Simulation summary

SOGGA run on Hf4V4SiGe3 in Amm2 (remark: doubtful: it includes the strain energy of another functional's geometry) finished: energy relative to the composition-weighted average of HfVGe and HfVSi in their I4/mmm forms = -0.726 meV/atom